Simulation summary

We ran r2SCAN+rVV10 on tetragonal FeInO (P4/mmm, No. 123) and found that its unscreened free-electron (Drude) plasma energy is 5.29 eV, its energy of the lowest plasmon mode is 9.99 eV, its plasmonic FOM (−Re ε/Im ε) at 633 nm is 0.72, its total solar absorptance of an opaque surface is 31 %, its fraction of daylight transmitted by a 10-nm-thick film is 34 % and its mean interband ε″ (800–2500 nm) is 26.